{"formula": "CH3CH2I adsorbed on Mo(110) precovered with 10.7 F per nm²", "case": "1.12 nm² cell", "xc": "rev-vdW-DF2", "remark": "this method missed its lab check on clean surfaces; the layer has a lower arrangement that the search missed", "adsorption energy (negative if bound) [eV]": -1.00, "change in adsorption energy from the clean surface (positive if weaker) [eV]": 0.40}
{"formula": "dicobalt hexacarbonyl tert-butylacetylene adsorbed on bare TiN(111), ending in Ti", "case": "non-dissociative adsorption, θ = 0.68 nm⁻²", "xc": "r²SCAN+rVV10", "remark": "this method missed its lab check; partly dissociated, with a bond stretched by over 18%; may include a change of the slab's magnetic state; the slab's magnetism is unchecked; the slab's magnetism is probably much exaggerated; at best metastable, as a reacted form is lower in r2SCAN+rVV10", "adsorption energy (negative if bound) [eV]": -13.27}